Computed values

With GGA-PBEsol, we obtain for Mg2HfTaN4 in P2/m a Debye temperature Θ_D from the average sound velocity of 612.3 K.
Calculations on Sc3GaAl2N6 in P-3m1 with PET-OMAD-S (machine-learned potential) yield an elastic stiffness coefficient c44 of 107.1 GPa, a polycrystalline Poisson's ratio ν (Hill average) of 0.258, a longitudinal sound speed in the polycrystalline material of 9.079 km s⁻¹, a transverse acoustic velocity v_T in polycrystalline form of 5.185 km s⁻¹ and a Debye temperature Θ_D from the average sound velocity of 798.4 K.
With r²SCAN, we obtain for Nb7Pt in P4/mmm a theoretical density of 9.977 g/cm3, an average nearest-neighbor distance ⟨d_NN⟩ of 2.833 Å, a unit cell dimension a of 6.503 Å, a unit cell dimension c of 3.328 Å and an average distance from the Pt site to its 14 nearest neighbors of 3.031 Å.
With r2SCAN+SOC, we obtain for HfAgGa in P-6m2 a formation energy of -0.26 eV per atom.
With r²SCAN, we obtain for Sn3O2I2 in C2/m a m_e* of 0.33 m_0.
With r²SCAN, we obtain for argutite (GeO2) (under +1.5% shear between [001] and [100]) an average nearest-neighbor distance ⟨d_NN⟩ of 1.874 Å, a shortest Ge–X distance (X in the first shell) of 1.874 Å and a d_max from Ge to its first coordination shell of 1.909 Å.
Calculations on CaPtFeSi2 in I-4m2 with GGA-PBEsol yield a N(E) within ~0.2 eV of E_F of 0.430 states/eV per atom, a modulus of rigidity (Hill average) of 84.20 GPa, an isotropic Young's modulus in the Voigt–Reuss–Hill (VRH) scheme of 209.0 GPa, an elastic stiffness coefficient c11 of 243.3 GPa, an elastic stiffness coefficient c12 of 93.01 GPa and an elastic stiffness coefficient c13 of 79.31 GPa.
Calculations on MgZn2Se3 in Cmc21 with r²SCAN (remark: without LO-TO splitting) yield an ω_max(Γ) of 282 cm^-1.
With HSE, we obtain for YAlO3 in Pnma (-1.6% biaxial strain in the (001) plane) a theoretical E_g (direct) of 7.200 eV.
Calculations on In2Ga2BAs5 in I-4m2 (uniaxial [110] strain of +4.5%) with GFN1-xTB (tight binding) yield a volume of 22.6 Å3/atom.
With r2SCAN+D4, we obtain for BiGaO3 in Pcca (+1.2% uniaxial strain along [001]) an energy difference ΔE with respect to the unstrained lattice of 0.443 meV/atom and a uniaxial stress σ (positive in tension) of 0.863 GPa.
With MS2, we obtain for full-Heusler MnCo2Ge (under 10 GPa) a net spin moment of 1.25 μB per atom. Experimentally, MnCo2Ge (Fm-3m) at ambient pressure has a saturation moment per atom of 1.33 μB (bulk).
Calculations on Mn5Al3 in Im-3m with MACE-MPA-0 (machine-learned potential) yield a formation energy of -0.22 eV per atom.
Calculations on In2AlGa3As6 in P1 with r²SCAN yield a theoretical density of 5.162 g/cm3, an average nearest-neighbor distance ⟨d_NN⟩ of 2.480 Å, a unit cell dimension a of 7.108 Å, a cell length b of 7.115 Å, a unit cell dimension c of 7.122 Å and an average distance from the As site to its 4 nearest neighbors of 2.519 Å.
With GGA-PBEsol, we obtain for ScPd2Au in P4/mmm a direction-averaged resistivity scaling figure of merit (ρ_0λ) of 42.03 10⁻¹⁶ Ω m², an in-plane ρλ product of 43.32 10⁻¹⁶ Ω m², a ρ × λ parallel to the c axis of 39.69 10⁻¹⁶ Ω m², a polycrystalline Poisson's ratio ν (Hill average) of 0.309, a longitudinal sound speed in the polycrystalline material of 4.741 km s⁻¹ and a transverse acoustic velocity v_T in polycrystalline form of 2.494 km s⁻¹.
With r²SCAN, we obtain for RhCo3Pt2 in P2/m a lowest Γ-point phonon frequency excluding acoustic modes (imaginary reported as negative) of 66.87 cm^-1.
Calculations on CuBS2 in I-42d (uniaxial [110] strain of +1%) with vdW-DF yield an energy difference ΔE with respect to the unstrained lattice of 0.614 meV/atom and a uniaxial stress σ (positive in tension) of 1.270 GPa.
Calculations on ordered Ba0.75Ca0.25 in Fm-3m (constrained to the Ba3Sr lattice) with GGA-PBEsol (remark: doubtful) yield a Fermi velocity averaged over the Fermi surface of 1.976 10⁵ m/s.
Calculations on Sr3Sc4O9 in R-3 with MACE-MPA-0 (machine-learned potential) yield a lowest Γ-point phonon frequency excluding acoustic modes (imaginary reported as negative) of -133.6 cm^-1.
Calculations on AlB2-type ErSi2 with PBEsol+SOC (remark: not the ground state) yield a net spin moment of 0.71 μB per atom.
Calculations on Zr3SSe5 in P3m1 (under 4 GPa) with GW (G₀W₀@HSE06) yield a theoretical E_g (direct) of 1.581 eV.
Calculations on ScReNi4 in F-43m with r²SCAN yield a lowest Γ-point phonon frequency excluding acoustic modes (imaginary reported as negative) of 82.37 cm^-1.
Calculations on W3MoS2Se6 in P3m1 with GFN1-xTB (tight binding) (remark: doubtful: it relaxed to a cell whose proportions differ from the given one's by over 8%; without LO-TO splitting) yield an ω_max(Γ) of 436 cm^-1.
Calculations on Ru2Pt in P-6m2 with HSE yield a N(E) within ~0.2 eV of E_F of 0.770 states/eV per atom.
Calculations on Sb2Te3 in Pnma with r2SCAN+D3(BJ) yield a theoretical density of 6.188 g/cm3, an average nearest-neighbor distance ⟨d_NN⟩ of 2.868 Å, a unit cell dimension a of 13.03 Å, a cell length b of 4.240 Å, a unit cell dimension c of 12.17 Å and an average nearest-neighbor distance for tellurium atoms of 2.876 Å. In the lab, Sb2Te3 (tetradymite, R-3m) shows a density of 6.44 g/cm³.
Calculations on Fe2InB2 in Cmmm with LDA (remark: not the ground state) yield a net spin moment of 0.34 μB per atom.
Calculations on La2TaNb3Ir4 in C222 with BLYP (remark: doubtful: it includes the strain energy of another functional's geometry) yield a formation energy of -0.70 eV per atom.
With GGA-PBEsol, we obtain for In2Pb in C2/m a theoretical band gap E_g of 0.00 eV.
With PET-MAD-S 1.6+D3(BJ) (machine-learned potential), we obtain for TlRhF6 in R-3 a bulk elastic modulus of 52 GPa.
Calculations on CsInCl2 in C2/c (constrained to the CsInBr2 lattice) with GGA-PBEsol yield an orientationally averaged electronic relative permittivity ε_r,∞ of 3.139 and a directionally averaged long-wavelength refractive index of 1.772.
Calculations on hexagonal Li3P in P63/mmc (at 9 GPa) with GGA-PBEsol yield a lowest Γ-point phonon frequency excluding acoustic modes (imaginary reported as negative) of 136.1 cm^-1.
Calculations on Ni4Ga3Ge in P4/mmm with GGA-PBEsol yield a volume of 12.0 Å3/atom.